Calculated properties

a-In–Ga–Zn–O with cation ratio In:Ga:Zn = 2:3:1, Ga atom (bonded to 5 O; 3.91 Å from the defect) (the higher in coupling of 2 such) at an O vacancy holding two H (charge +2; as one H on metal and a hydroxyl; the missing O was bonded to 1 In and 2 Ga; nearest metals Ga at 1.9 Å, In at 2.1 Å, Ga at 2.5 Å, In at 3.1 Å and Ga at 3.5 Å) by r2SCAN meta-GGA (remark: such values missed their lab check; a learned potential made the glass) => quadrupole coupling C_Q of ⁷¹Ga 18.5 MHz, field-gradient asymmetry η 0.24
amorphous In-Ga oxide (In:Ga = 1:5), Ga atom (bonded to 5 O at 1.88 to 1.95 Å), defect-free, quenched sample 8 by r2SCAN meta-GGA (remark: such values missed their lab check; a learned potential made the glass) => quadrupole coupling C_Q of ⁷¹Ga 18.2 MHz, field-gradient asymmetry η 0.13
a-GaZnO (Ga:Zn = 2:1), Ga atom (bonded to 4 O; 3.10 Å from the defect) at an O vacancy holding two H (charge +2; as one H on metal and a hydroxyl; the missing O was bonded to 2 Ga and 1 Zn; nearest metals Zn at 1.7 Å, Ga at 1.8 Å, Ga at 3.1 Å, Ga at 3.3 Å and Ga at 3.3 Å) by r2SCAN meta-GGA (remark: such values missed their lab check; a learned potential made the glass; includes a lasting rearrangement of the glass) => quadrupole coupling C_Q of ⁷¹Ga 18.8 MHz, field-gradient asymmetry η 0.68
a-InGaO (In:Ga = 1:2), Ga atom (bonded to 4 O; 2.77 Å from the defect) at interstitial H (charge -1; as H on metal; nearest metals Ga at 1.5 Å, Ga at 2.8 Å, Ga at 3.0 Å, Ga at 3.3 Å and In at 3.4 Å) by r2SCAN meta-GGA (remark: such values missed their lab check; a learned potential made the glass; usually not the lowest form at this charge) => quadrupole coupling C_Q of ⁷¹Ga 20.2 MHz, field-gradient asymmetry η 0.61
a-GaZnO (Ga:Zn = 1:1), Ga atom (bonded to 4 O; 3.27 Å from the defect) at an O vacancy holding two H (charge 0; as two H on metals; the missing O was bonded to 2 Ga and 1 Zn; nearest metals Ga at 1.8 Å, Zn at 2.0 Å, Zn at 3.0 Å, Zn at 3.1 Å and Ga at 3.2 Å) by r2SCAN meta-GGA (remark: such values missed their lab check; a learned potential made the glass; includes a lasting rearrangement of the glass) => quadrupole coupling C_Q of ⁷¹Ga 5.9 MHz, field-gradient asymmetry η 0.34
a-GaZnO (Ga:Zn = 1:2), Ga atom (bonded to 5 O at 1.81 to 2.08 Å), pristine, quenched model 5 by r2SCAN meta-GGA (remark: such values missed their lab check; a learned potential made the glass) => quadrupole coupling C_Q of ⁷¹Ga -23.6 MHz, field-gradient asymmetry η 0.22
a-In–Ga–Zn–O with cation ratio In:Ga:Zn = 1:2:1, Ga atom (bonded to 4 O at 1.82 to 1.89 Å) (the highest in coupling of 3 such), pristine, quenched model 6 by HSE06 on r2SCAN geometries (remark: such values missed their lab check; a learned potential made the glass) => quadrupole coupling C_Q of ⁷¹Ga 25.0 MHz
amorphous In-Ga-Zn oxide (In:Ga:Zn = 4:2:3), Ga atom (bonded to 4 O; 3.54 Å from the defect) at an O vacancy holding one H (charge -1; as H on metal; the missing O was bonded to 2 In and 2 Zn; nearest metals In at 1.7 Å, In at 2.1 Å, Zn at 2.3 Å, Zn at 2.3 Å and In at 3.2 Å) by r2SCAN meta-GGA (remark: such values missed their lab check; a learned potential made the glass; metals trap two of the electrons, and in HSE06 such forms are almost never as stable as charge +1) => quadrupole coupling C_Q of ⁷¹Ga 15.9 MHz, field-gradient asymmetry η 0.50